formula, space group, method, volume per atom [Å3/atom]
CaLaZn, I4mm, SevenNet-l3i5 (machine-learned potential), 30.9